With r2SCAN+rVV10, we obtain for a perovskite SrTiO3/BaTiO3 (110) superlattice (2 cation layers alternating with 2, unstressed Pc phase) (remark: not checked against measurements) an effective coordination number of Ba of 11.9, a largest displacement of Ba from its ideal site of 0.07 Å, a mean bond length of Ti of 1.954 Å, a shortest bond of Ti of 1.869 Å, an effective coordination number of Ti of 5.6 and a largest displacement of Ti from its ideal site of 0.14 Å. With r2SCAN+rVV10, we obtain for Ba-doped tetragonal (P42/nmc) HfO2 with Ba on 3.12% of cation sites and compensating vacancies on 1.56% of O sites (in-plane lattice fixed to the polar phase's (001) plane at +2% biaxial strain, most stable orientation of this phase, one Hf31BaO63 special quasirandom structure) (remark: the tetragonal cell is distorted, and is tetragonal only on average) an effective coordination number of Ba of 7.8, a mean bond length of Ba of 2.645 Å, an effective coordination number of Hf of 6.2, a mean bond length of Hf of 2.124 Å, an effective coordination number of O of 3.1 and a mean bond length of O of 2.129 Å. With r2SCAN+rVV10, we obtain for Ba-doped polar orthorhombic Hf0.5Zr0.5O2 (Pca2₁) with Ba on 9.38% of cation sites and charge-compensating vacancies on 4.69% of O sites (fully relaxed Zr15Hf14Ba3O61 supercell, one special quasi-random structure) (remark: a more distorted form of the stress-free polar phase is lower) an effective coordination number of Ba of 7.1, a mean bond length of Ba of 2.604 Å, an effective coordination number of Hf of 6.4, a mean bond length of Hf of 2.122 Å, an effective coordination number of Zr of 6.3 and a mean bond length of Zr of 2.137 Å. Calculations on Ba-doped tetragonal (P42/nmc) ZrO2 with Ba on 6.25% of cation sites and compensating vacancies on 3.12% of O sites (in-plane lattice fixed to the polar phase's (111) plane at +2% biaxial strain, most stable orientation of this phase, one Zr30Ba2O62 special quasirandom structure) with r2SCAN+rVV10 (remark: the tetragonal cell is distorted, and is tetragonal only on average) yield an effective coordination number of Ba of 8.0, a mean bond length of Ba of 2.657 Å, an effective coordination number of Zr of 6.5, a mean bond length of Zr of 2.156 Å, an effective coordination number of O of 3.3 and a mean bond length of O of 2.160 Å.